Simulation summary

crystal & case & method & remark & interfacial Zr–Pt contact density (Zr in the film, Pt in the electrode) [per nm²] & shortest distance from a film zirconium atom to an electrode platinum atom [Å] & average contact length d_avg from zirconium in the film to platinum in the electrode [Å] \\
\hline
slab of Pca2_1 Hf₀.₅Zr₀.₅O₂(111) in contact on both sides with the (111) surface of short-circuited platinum electrodes & 8 cation planes thick, ordered alloy, fcc Pt strained to fit the film, abrupt single-domain model, polarization relative to cubic fluorite, at the interface P points away from & r2SCAN+rVV10 & not checked against measurements; an electrode reconstructed & 11.0 & 3.08 & 3.41 \\